Computed values

Q: What does optB86b-vdW give for neutral $\mathrm{Sc_{Pt}}$ in BaSc$_{2}$Pt$_{2}$ (I4/mmm) (25-atom cell)?
A: The DOS near E$_{F}$ (about ±0.4 eV) is 0.957 states/eV per atom.